Formula  Symmetry  Case  Method  Average Sb 3d5/2 core-electron binding energy (CEBE) in the core-hole approach [eV]  Maximum Sb 3d5/2 BE difference between sites [eV]
rhombohedral Sb<sub>2</sub>Te<sub>3</sub>  R-3m  element: Sb  r2SCAN, with a core hole  528.78  0.00